[HSE] ZnGePSb [Cc]: volume per atom = 24 Å^3/atom
[r²SCAN+rVV10] GaTaO4 [C2/m]: volume per atom = 12 Å^3/atom
[r²SCAN] CuGaC4P4 [P-43m]: volume per atom = 29 Å^3/atom
[MS1] Y2ZnCo3 [R-3m] (remark: doubtful: it relaxed to a cell whose proportions differ from the given one's by over 8%): volume per atom = 17 Å^3/atom